Computed values

## Hf1 O8 Si1 Zr2 [Pmmn]
r2SCAN meta-GGA results
E_form: -3.46 eV atom⁻¹

## Hg6 Pd1 [R3̄m]
PET-OMat-S (machine-learned potential) results
compression modulus: 11 GPa

## Au3 Ge1 La4 [Pmm2]
HSE06 hybrid DFT results
volume: 28.0 Å³ per atom

## Mo1 Ni2 Ru2 Si6 Ta1 [Cm], +2% uniaxial strain along [001]
DFT (PBEsol) results
volume: 14.8 Å³ per atom